Simulation summary

[optB88-vdW//rev-vdW-DF2] elementary step CH3C(CH2)O* + * → CH3C(CH)O* + H* on Pt(111) (remark: not checked against measurements): reaction energy E_rxn, non-interacting separate adsorbates = -0.05 eV
[rev-vdW-DF2] clean Ru(0001), band of the C-C stretch of CH bonded to two C and Ru (mixed with the bend of CH bonded to two C and two Ru; the 4th highest in wavenumber of 4 such; one mode per cell) at the reacting site after the step RuCp2 → C10H9Ru* + H* (RuCp2 dissociates at a C-H bond of a ring), 1.0 nm² cell (remark: the product may have lower forms): mean length of the bonds involved in the stretch = 1.433 Å
[r2SCAN] Ge at the Σ17 (410)[001] symmetric tilt grain boundary in fcc Cu, one solute atom per 0.79 nm² (remark: this method missed its lab check): E_seg,min (from a bulk Cu substitutional site, negative if bound) = -0.38 eV
[G0W0@ωB97X-D3(BJ)//ωB97X-D3(BJ)] gaseous Ni(EtCp)F, name: (ethylcyclopentadienyl)fluoronickel (remark: not checked against measurements): EB of occupied level 25 (numbered from the HOMO, degenerate levels grouped) = 14.1 eV, EB of occupied level 26 (numbered from the HOMO, degenerate levels grouped) = 14.3 eV, EB of occupied level 27 (numbered from the HOMO, degenerate levels grouped) = 14.4 eV, EB of occupied level 28 (numbered from the HOMO, degenerate levels grouped) = 14.4 eV, EB of occupied level 29 (numbered from the HOMO, degenerate levels grouped) = 14.5 eV, EB of occupied level 30 (numbered from the HOMO, degenerate levels grouped) = 14.5 eV
[PBEsol on r2SCAN geometries] fluorinated monoclinic HfO2(-111), with 18.3 F per nm², one impact of a neutral 50 eV Ar atom, incident along the normal, aimed at a point 0.1 Å from the highest Hf atom, on a line that passes 0.54 Å from F 1.8 Å above the top and 0.10 Å from Hf at the top, slab at 0 K, at the moment of the greatest force on the projectile (remark: not checked against measurements; one trajectory, not a mean): system potential energy measured from that of the unperturbed target and the free projectile = 16.00 eV
[PBEsol] rhenium diffusion along the Σ5 (310)[001] symmetric tilt grain boundary in fcc iridium (remark: the same calculation in r2SCAN missed its lab check; not relaxed in its magnetic state): ΔE_seg (reference: most stable solute site in bulk Ir, negative = segregation favored) = -0.25 eV
[RPBE on r2SCAN+rVV10 geometries] Ru/o-ZrO2/Ru stack in short circuit ((111)-oriented Pca2_1 film, (0001)-oriented metal), 6 cation planes thick, hcp Ru strained to fit the film, abrupt single-domain model, polarization counted from cubic fluorite, with 1/2 O added and 1/2 H added for each outermost cation at its top interface, polarized away from the top interface (remark: not checked against measurements; includes any change in the interface's reconstruction): energy change from the stoichiometric interface relative to O2 and H2 at 0 K, uncorrected = -2.05 eV per OH added
[HSE06] H_i point defect near the interface of a-Y2O3 on a-SiO2, 2.0 Å into the amorphous SiO2 from interface 1, bonded to 1 O at charge +1, bonded to 1 Si at charge -1 (remark: one site in one model; a metastable level; includes a wider rearrangement of the stack; the H stays a proton, with its electrons on the stack's own atoms; not converged with the cell's size; this method missed its lab check; includes rebonding): configuration coordinate displacement ΔQ for the 0/-1 transition = 13.3 amu^½ Å
[RPBE//rev-vdW-DF2] OH on Cp-precovered Mo(321) (2.4 Cp/nm²), 1.67 nm² cell (remark: the same calculation in rev-vdW-DF2 missed its lab check on clean surfaces; the layer rearranges into a lower form than its reference): energy of formation from H2O(g) and H2(g) = -1.17 eV
[HISS] monoclinic ZrO2 (P21/c), Ni on Zr's site, net spin 1 μB at charge -1 and 2 μB at charge -2: configuration coordinate displacement ΔQ for the -1/-2 transition = 2.24 amu^½ Å, largest shift in atomic position between the relaxed -1 and -2 charge states = 0.25 Å
[RPBE] Cu/Co(2 ML)/Rh(111) (single adatom, pseudomorphic film) (remark: not checked against measurements; the adatom is metastable, as it's lower once it enters or rearranges the surface; the added element's arrangement is assumed): adatom migration barrier for hopping in the most favourable direction = 0.072 eV, Ea for exchange with a surface atom = 0.725 eV
[r2SCAN-D4/SMD//B3LYP-D4 with no outer waters and a literature proton hydration energy] acid dissociation [Ba(C2O4)(H2O)8] ⇌ [Ba(C2O4)(OH)(H2O)6]⁻ + H2O + H⁺ in aqueous solution, ligand, in any protonation state: oxalate (remark: the same calculation in ωB97M-V/SMD missed its lab check; the method's mean absolute error on like measurements is 4.0 log units): pK_a at 25 °C = 16.6
[r2SCAN] ordered ZnSe0.25S0.75 (P-43m), Zn-site Au, an ordered alloy: Bader charge on Au for defect charge state q = -1 = 0.11 e
[r2SCAN+rVV10] OH-terminated β-Ga2O3(010) with 5.8 terminal OH/nm² plus 5.8 bridging OH/nm², reaction O-Sn(NMe2)3* + H2O → O-Sn(NMe2)2(OH)* + HNMe2 (co-reactant's ligand exchange; following O-H* + Sn(NMe2)4 → O-Sn(NMe2)3* + HNMe2; the grafted Sn is bonded to one O and one OH of the surface), 1.37 nm² cell (remark: this method missed its lab check on barriers; a higher saddle may lie on the way; the reference surface relaxed to a lower form; the saddle may be that of another motion): activation energy with respect to the adsorbed reactant = 1.35 eV, transition state energy with respect to the isolated reactants = 0.50 eV, reverse barrier from the adsorbed products = 0.66 eV
[r2SCAN] amorphous phase of In-Ga-Zn-O with 4:1:1 cation stoichiometry, In atom (bonded to 5 O at 2.08 to 2.17 Å), defect-free, quenched sample 5 (remark: such values missed their lab check, which had only other elements; a learned potential made the glass): ¹¹⁵In nuclear quadrupole coupling constant (C_Q) = 371 MHz, asymmetry ηQ of the quadrupole coupling tensor = 0.16
[HSE06//r2SCAN+rVV10] initially clean Ge(100)-p(2×2) with buckled dimers after adsorption of 3.1 I atoms per nm², reaction 1/2 I2(g) → I(surface), 1.28 nm² cell (remark: r2SCAN+rVV10 missed its lab check on metals): average reaction energy from zero to this coverage = -1.46 eV, mean differential reaction energy over the coverage step from 1.6 per nm² to this coverage = -1.44 eV